•Al≡N3 dangling bond with an added H, near the interface of Si3N4 on polar-face Al0.25Ga0.75N, 0.7 Å from interface 1 on the Al0.25Ga0.75N side, metal-face Al0.25Ga0.75N(0001) in contact with Si3N4 by r²SCAN (remark: one site in one model; a lower structure may be missing; not checked against measurements) => energy to release H into an interstitial site 5.8 Å into Al0.25Ga0.75N, Fermi level mid-gap in Al0.25Ga0.75N 0.59 eV, hydrogen binding energy (> 0 if bound) relative to the interstitial 5.8 Å within Al0.25Ga0.75N, E_F at the CBM of Al0.25Ga0.75N 2.59 eV